First-principles data

crystal & space group & theory & remark & result \\
\hline
Fm-3m Na2S(111) on P-3m1 Sm2O2Se(01-11), fit 2 & - & r2SCAN+rVV10 & - & work of separation 0.332 J/m²; shortest distance across 2.35 Å; interface dipole -0.922 eV \\
Fm-3m CoSi2(111) on P-3m1 CaO2H2(0001) & - & r2SCAN+rVV10 with HSE06 band edges & this method failed a lab check: a barrier's change between two metals on one substrate & electron barrier 4.46 eV; hole barrier 1.68 eV \\
cubic BaF$_{2}$ (111)/tetragonal AgTcO$_{4}$ (001) heterostructure & - & r2SCAN+rVV10 with HSE06 band edges & - & valence offset (film less substrate) -1.87 eV; conduction offset (film less substrate) 4.45 eV \\
P63/mmc AuSn(0001) on P63/mmc BN(0001) & - & r2SCAN+rVV10 with HSE06 band edges & this method failed a lab check: a barrier's change between two metals on one substrate & electron barrier 2.86 eV; hole barrier 2.66 eV \\
monolayer ZrNBr stacked on monolayer GaSe & - & HSE06 with r2SCAN's spin-orbit shift & - & calculated lower sheet's gap 2.98 eV; calculated upper sheet's gap 2.58 eV \\
Fm-3m Na2Te(111) on Fm-3m BaS(100) & - & r2SCAN+rVV10 & - & work of separation 0.484 J/m²; shortest distance across 2.76 Å; interface dipole 0.242 eV \\
trigonal MgCl$_{2}$ (0001)/orthorhombic Ag$_{3}$PS$_{4}$ (010) heterostructure & - & r2SCAN+rVV10 with HSE06 band edges & - & valence offset (film less substrate) -2.95 eV; conduction offset (film less substrate) 1.75 eV \\
F-43m ZnTe(111)A on P-3m1 Ag2BaS2(0001), fit 2 & - & r2SCAN+rVV10 & - & work of separation 0.771 J/m²; shortest distance across 2.38 Å; interface dipole 0.351 eV \\
P63/mmc Pm(0001) on P63mc AlN(10-10) & - & r2SCAN+rVV10 & this method failed a lab check: work of separation & work of separation 2.50 J/m² \\
LiYF$_{4}$ (112) with an Ag (111) overlayer & - & r2SCAN+rVV10 & this method failed a lab check: a work of adhesion's change between two substrates & work of separation 0.400 J/m²; work of adhesion (at most twice the metal's surface energy) 0.397 J/m²; contact angle 133 degrees \\
tetragonal TiNi$_{4}$IrAl$_{2}$ & I4/mmm & DFT-r2SCAN & - & shear modulus 98 GPa; Young's modulus 255 GPa \\
InAs/In0.1875Al0.8125As0.5Sb0.5 on In0.1875Al0.8125As0.5Sb0.5(001) & - & HSE06+SOC & - & electron barrier from the first layer into the second 1.19 eV; hole barrier from the first layer into the second 0.0534 eV; calculated first layer's gap 0.315 eV; calculated second layer's gap 1.55 eV \\
cubic PbF$_{2}$ (111)/orthorhombic PbBi$_{2}$S$_{4}$ (100) heterostructure, coincidence cell 2 & - & r2SCAN+rVV10 with HSE06 band edges & - & valence offset (film less substrate) -2.07 eV; conduction offset (film less substrate) 2.08 eV \\
α-yttrium trialuminide & - & DFT-r2SCAN & - & volume 20 Å³/atom \\
SrSnO$_{3}$ (001) with an Ir (001) overlayer & - & r2SCAN+rVV10 & this method failed a lab check: a work of adhesion's change between two substrates & work of separation 2.50 J/m²; work of adhesion (at most twice the metal's surface energy) 2.50 J/m²; contact angle 107 degrees \\
R-3m PtCoO2(11-20) on P63mc GaN(10-10), fit 3 & - & r2SCAN+rVV10 with HSE06 band edges & this method failed a lab check: a barrier's change between two metals on one substrate & electron barrier 1.64 eV; hole barrier 1.56 eV \\
Fm-3m Ar(111) on P63/m Si3N4(0001) & - & r2SCAN+rVV10 with HSE06 band edges & - & valence offset (film less substrate) -4.26 eV; conduction offset (film less substrate) 0.358 eV \\
F-43m InP(100) on Fm-3m NdN(100) & - & r2SCAN+rVV10 & - & work of separation 1.47 J/m²; shortest distance across 1.72 Å; interface dipole 1.34 eV \\
film of cubic Al (100) on cubic NaI (110), coincidence cell 4 & - & r2SCAN+rVV10 with HSE06 band edges & this method failed a lab check: a barrier's change between two metals on one substrate & electron barrier 2.16 eV; hole barrier 2.30 eV \\
I4/mmm In(101) on P-3m1 CaCd2P2(0001) & - & r2SCAN+rVV10 & this method failed a lab check: work of separation & work of separation 0.787 J/m² \\
monolayer ZrNCl on Zr(0001) & - & r2SCAN+rVV10 with HSE06 band edges & the sheet didn't stay whole; this method failed a lab check: a barrier's change between two contacts, against spectra & electron barrier -0.303 eV; hole barrier 3.18 eV \\
Ti3In & Pm-3n & DFT-r2SCAN & - & formation energy -0.2 eV/atom \\
Y2Zr2Cu2O & I4/mmm & DFT-r2SCAN & the crystal is unstable & energy given off on taking up solid Mg 0.49 eV per Mg atom \\
film of cubic La (111) on cubic CaF$_{2}$ (111) & - & r2SCAN+rVV10 with HSE06 band edges & this method failed a lab check: a barrier's change between two metals on one substrate & electron barrier 1.76 eV; hole barrier 7.73 eV \\
cubic LiF (100)/cubic KMgF$_{3}$ (100) heterostructure & - & r2SCAN+rVV10 with HSE06 band edges & - & valence offset (film less substrate) 0.0416 eV; conduction offset (film less substrate) 2.09 eV \\
Ni4GeSi3 & P21/m & r2SCAN+rVV10 & - & work of adhesion to Al(111) by r2SCAN+rVV10 2.91 J/m² \\
film of hexagonal MoC (11$\bar{2}$0) on hexagonal AlN (11$\bar{2}$0) & - & r2SCAN+rVV10 with HSE06 band edges & this method failed a lab check: a barrier's change between two metals on one substrate & electron barrier 2.02 eV; hole barrier 3.63 eV \\
I4/mmm CaO2(001) on F-43m InP(110) & - & r2SCAN+rVV10 with HSE06 band edges & - & valence offset (film less substrate) -1.54 eV; conduction offset (film less substrate) 2.19 eV \\
cubic BaO (100)/monoclinic AlNbO$_{4}$ (001) heterostructure & - & r2SCAN+rVV10 with HSE06 band edges & - & valence offset (film less substrate) 2.06 eV; conduction offset (film less substrate) 0.167 eV \\
R-3m RbLuO2(0001) on R-3m RbYS2(0001), fit 2 & - & r2SCAN+rVV10 with HSE06 band edges & - & valence offset (film less substrate) -0.200 eV; conduction offset (film less substrate) 1.75 eV \\
I4/m Ti5Se4(100) on P42/mnm MgSb2O6(101) & - & r2SCAN+rVV10 & - & shortest distance across 1.69 Å; interface dipole -2.62 eV \\
tetragonal Ta$_{3}$Co & P4/mmm & DFT-r2SCAN & - & shear modulus 73 GPa; Young's modulus 195 GPa \\